Calculated properties

Compound; Space group; Case; Theory; Remark; Result
Co2Ni3Ag; P4/mmm; +1.5% biaxial strain in the (001) plane, other dimensions held; r²SCAN; -; "density of states within about 0.2 eV of the Fermi energy 0.823 states/eV per atom; spin polarisation in the vicinity of the Fermi level -67.49 %; largest atomic spin magnetic moment 2.076 μ_B; ΔE vs. the undeformed cell 6.555 meV atom⁻¹; mean biaxial stress (tension positive) 5.631 GPa"
ordered ScAl0.5In0.5; Fm-3m; -; GGA-PBEsol; -; "density of states within about 0.2 eV of the Fermi energy 0.499 states/eV per atom; Fermi-surface average of vF 2.788 10⁵ m/s; shear modulus (VRH average) 29.33 GPa; polycrystalline Young's modulus (Hill) 78.18 GPa; c11 84.33 GPa; c12 74.62 GPa"
Ba2Ir; P63mc; -; HSE12; -; density of states within about 0.2 eV of the Fermi energy 0.548 states/eV per atom
WTiSi2C4; P3m1; -; SG4; doubtful: the average over energy may be far from the value at the Fermi level itself, and can even change the other way; density of states within about 0.2 eV of the Fermi energy 0.291 states/eV per atom